DFT results

compound	system	method	shortest bonded In–F distance [Å]	max. In-F bond distance [Å]	bond distance between indium and the hydroxyl oxygen [Å]	minimum In–O(H2O) bond distance [Å]	maximum In–O(water) bond length [Å]
aqueous [InF2(OH)(H2O)3]	octahedral, singlet	B3LYP-D4/C-PCM with no outer waters	2.054	2.074	2.069	2.304	2.326